Calculated properties

| Formula | Case | Theory | Remark | Calculated E_gap (counting any defect levels) [eV] |
|---|---|---|---|---|
| orthorhombic antipolar ZrO₂ (space group No. 61, Pbca) containing lutetium on 3.12% and tantalum on 3.12% of its cation sites | stress-free, Zr₃₀LuTaO₆₄ SQS supercell, one configuration | HSE06 on r2SCAN+rVV10 geometries | not checked against measurements | 5.26 |